Formula, Symmetry, System, Method, Substitution energy E_sub [eV]
tetragonal ordered In0.25Ga0.25Al0.5N, #111, "Zn dopant on a Ga site (Zn_Ga), 1 in every 4 substituted", r²SCAN, 2.46
rhombohedral ordered Hg0.5Zn0.5Te, #160, "Al dopant on a Zn site (Al_Zn), 1 in every 7 substituted", PET-MAD-S 1.6 (machine-learned potential), 0.07